First-principles data

β-gallium sesquioxide, N incorporated on the O sublattice / hybrid DFT (HSE06) / metastable transition level above valence band (+4/+3) 1.07 eV / metastable transition level below conduction band (+4/+3) 3.11 eV / metastable transition level above valence band (+3/+2) 0.87 eV / metastable transition level below conduction band (+3/+2) 3.31 eV
(0 0 1)-oriented ordered Sr0.5Ca0.5O2 surface (space group No. 12), terminated by O over Sr, from the bulk band edges / DFT (r2SCAN) / ionization energy 4.34 eV
(0 0 1)-oriented TiIrP surface (space group No. 62), terminated by Ir over P / DFT (r2SCAN) / work function 4.33 eV
(1 0 0)-oriented NiPt3 surface (space group No. 123), terminated by NiPt over 2 Pt / DFT (r2SCAN) / work function 4.78 eV
chalcopyrite BeSnP2, O incorporated on the P sublattice / r²SCAN with HSE06 band edges (remark: further charges may be stable) / transition level above valence band (+1/-1) 0.61 eV / transition level below conduction band (+1/-1) 1.03 eV
(1 0 0)-oriented HfCoSi surface (space group No. 62), terminated by a half-occupied layer of Hf over Co / DFT (r2SCAN) / surface energy 2.54 J/m²
HoTi2Ga4 (space group I4/mmm), (100) surface, ending in 2 Ga over HoTi2 / DFT (r2SCAN) / work function 4.55 eV
(0 0 1)-oriented ZrGa2 surface (space group No. 65), terminated by a half-occupied layer of Ga over Zr2Ga / DFT (r2SCAN) / work function 4.12 eV
SrZr4(AsO4)6 (space group R-3), Al on Zr's site, site 6c at 0 0 0.15, in the growth that favours it most / r²SCAN with HSE06 band edges (remark: further charges may be stable) / formation energy with Fermi level at valence band top (charge +1) 2.04 eV / formation energy with Fermi level at valence band top (charge 0) 1.98 eV / formation energy with Fermi level at valence band top (charge -1) 3.77 eV
zinc-blende GaAs (space group F-43m), Ga on As's site / DFT (r2SCAN) / transition level above valence band (+1/0) 0.00 eV / transition level above valence band (0/-1) 0.26 eV / transition level above valence band (-1/-2) 0.53 eV
Y2GeAt2 (space group No. 166) / r²SCAN+rVV10 / layer electron affinity 4.11 eV / layer thickness between outermost nuclei 7.30 Å / layer strain when freed 0.0 % / layer spacing in the crystal 10.80 Å / shortest contact between layers 4.28 Å
InGaZnO4 (indium gallium zinc oxide) (space group No. 10), W incorporated on the In sublattice complexed with Sn incorporated on the Ga sublattice, chemically ordered alloy / DFT (r2SCAN) (remark: Sn_Ga–W_In(+2) can rearrange into a lower defect) / binding energy (positive if they attract) (Sn_Ga(+1) + W_In(+1) → Sn_Ga–W_In(+2)) -0.23 eV
(0001)-oriented CdI2-type magnesium diiodide surface, terminated by I over Mg / r²SCAN+rVV10 / calculated gap at face 4.08 eV
HfO2 (hafnium(IV) oxide) (space group No. 29), C in an interstitial position / hybrid DFT (HSE06) (remark: further charges may be stable) / zero phonon line (hole capture at charge +1) 3.25 eV / relaxation energy (hole capture at charge +1) 1.74 eV / mean phonon energy (hole capture at charge +1) 85 meV / lower bound on the Huang Rhys factor (hole capture at charge +1) 20.6 / classical barrier to nonradiative capture (hole capture at charge +1) 0.32 eV / emission peak if radiative (hole capture at charge +1) 1.50 eV
PbGe(PO4)2 (space group C2/c), (100) surface, ending in half a plane of Pb over O, from the bulk band edges / hybrid DFT (HSE06) / electron affinity 0.98 eV
La3RhO6 (space group R-3), (21-34) surface, ending in La3RhO6 over La3RhO6, from the bulk band edges / hybrid DFT (HSE06) / ionization energy 4.19 eV